Calculated properties

[transition-state theory on ωB97M-V//r2SCAN+rVV10] amorphous HfO2 with 6.7 OH per nm², reaction [C8H17S]* + HfCp(NMe2)3 → NMe2* + [C8H17S]Hf(C5H5)(NMe2)2 (HfCp(NMe2)3 = (cyclopentadienyl)tris(dimethylamido)hafnium) at a full inhibitor layer of 1-octanethiol (bound by OctSH + OH* → C8H17S* + H2O; 4.2 per nm²), less one molecule per cell,, 1.19 nm² cell, gas at 10 Pa (remark: not checked against measurements; from a constrained structure, not a true saddle; one patch of a glass that a learned potential made; the separated products may be too high; with estimated vibrations): log10 of the net rate per site in s⁻¹ at 150 °C, ignoring competing reactions = -7.9, log10 of the net rate per site in s⁻¹ at 250 °C, ignoring competing reactions = -7.8, log10 of the net rate per site in s⁻¹ at 350 °C, ignoring competing reactions = -7.7